DFT results

compound; space group; system; method; remark; result
wurtzite zinc oxide; P6_3mc; zinc-site silver complexed with oxygen-site fluorine, q = 0; r2SCAN; -; "mean Bader charge per atom for 2 Zn atoms lying 3.9 Å from the defect center 1.27 e; net Bader charge of one oxygen atom located 4.0 Å from the centre of the defect -1.27 e; net Bader charge of one oxygen atom located 4.1 Å from the centre of the defect -1.27 e; mean Bader charge per atom for 2 Zn atoms lying 4.2 Å from the defect center 1.27 e"
HfSiO4; I41/amd; interstitial He, in the lowest form on its migration path; r2SCAN; not checked against measurements; relaxation volume in charge state 0 2.4 Å³
gas-phase dissociation Ti(CH2Ph)Cl3 → TiCl3 + CH2Ph; -; -; ωB97M-V//ωB97X-D3(BJ); not checked against measurements; bond cleavage energy at 0 K 1.70 eV
In-Ga-O in the amorphous phase (In:Ga at. ratio 1:2); -; "Ga atom (bonded to 4 O; 2.68 Å from the defect) at an O vacancy holding one H (charge -1; as H on metal; the missing O was bonded to 2 In and 1 Ga; nearest metals In at 1.6 Å, Ga at 1.8 Å, In at 2.5 Å, Ga at 3.1 Å and Ga at 3.3 Å)"; LAK on r2SCAN geometries; "such values missed their lab check; a learned potential made the glass; metals trap two of the electrons, and in HSE06 such forms are almost never as stable as charge +1"; gallium-71 quadrupolar coupling C_Q -14.5 MHz
zinc-doped Hf0.5Zr0.5O2 in the polar Pca2_1 phase, Zn on 3.12% of cation sites with compensating V_O on 1.56% of O sites; -; coherent with the (001) plane of the polar phase at 0% biaxial strain, in its own most stable orientation, one SQS supercell (Zr16Hf15ZnO63); r2SCAN; not checked against measurements; energy difference from the polar Pca2_1 film, E − E_film(Pca2_1) 0.0 meV per formula unit
SiO2(101) (α-cristobalite, 4.9 single silanols/nm²); -; band of the umbrella of CH3 bonded to O (2 modes per cell) at the reacting site after the step O-Hf(OMe)3* → O-HfH(OMe)2* + H2C=O (earlier: Hf(OMe)4 monomer binds at O-H and loses OMe as MeOH), cell area 1.6 nm²; r2SCAN+rVV10; "such values missed their lab check in r2SCAN+rVV10; the product may have lower forms"; "intensity-weighted band center in the harmonic approximation 1467 cm^-1; ω_harm (D in place of H) 1092 cm^-1"
amorphous InGaZnO4; -; one N2 molecule, at one cell's lowest site, centred 2.12 Å from the nearest atom of the undisturbed glass, closest contact N to Zn 2.06 Å; PBE0-D3(BJ) on r2SCAN+rVV10 geometries; "not checked against measurements; a learned potential made the glass; bonds of the glass change"; energy of solution from the gas phase (negative if energetically favourable) 1.25 eV
In-Zn-O in the amorphous phase (In:Zn at. ratio 2:1); -; "O atom (neighbours Zn at 1.92 Å (which has 4 O), In at 2.05 Å (5 O), In at 2.12 Å (5 O); 2.5 Å from the defect) at an O vacancy (charge +2; the missing O was bonded to 3 In and 1 Zn; nearest metals In at 2.3 Å, In at 2.5 Å, In at 2.6 Å, In at 2.8 Å and Zn at 2.9 Å)"; LAK ΔSCF on r2SCAN geometries; "not checked against measurements; a learned potential made the glass; includes a lasting rearrangement of the glass; without the cell's charged background, about 0.2 eV higher per unit of positive charge"; O 1s core-level binding energy shift relative to the O average in the defect-free film -0.30 eV